With r2SCAN+D3(BJ), we obtain for the Ta<sub>W</sub> defect (site 1 of 2) in hexagonal ordered W<sub>0.75</sub>Mo<sub>0.25</sub>S<sub>2</sub> (space group P-6m2) (16.7% Ta doping) a lattice parameter along the a axis of 3.188 Å, a c-axis length of 24.67 Å, a mean dopant-site bond length (CN = 6) of 2.437 Å and a per-atom volume change ΔV/V<sub>0</sub> of 0.870 %.
Calculations on the orthorhombic NbVAsP (100) surface (space group Imm2) (thickness t = 5.0 Å) with DFT-PBE yield a density of states N(E) averaged over approximately E<sub>F</sub> ± 0.2 eV of 0.731 states/eV per atom.
Calculations on a sheet of Sc2Se2Te (space group R-3m) (1 layer) with rev-vdW-DF2 (remark: doubtful: it includes the strain energy of another functional's geometry) yield a heat of formation of -1.5 eV atom⁻¹.
With DFT-PBEsol, we obtain for the (001) surface of CoF2 (space group P42/mnm) (4.8 Å film) a specific surface energy of 0.8 J/m^2.